1. Ti2MnRh2NiGa2 (P-4m2): PET-OMat-S (machine-learned potential) bulk modulus 181 GPa